Simulation summary

[DLPNO-CCSD(T)/CBS//B3LYP-D4 plus ωB97M-V/SMD solvation with no outer waters] [MoOF4(OH)]⁻ + HF = [MoOF5]⁻ + H2O (aqueous) (remark: not checked against measurements, and ωB97M-V/SMD's mean absolute error on binding constants is 8.1 log units): log10 equilibrium constant (25 °C) = 1.9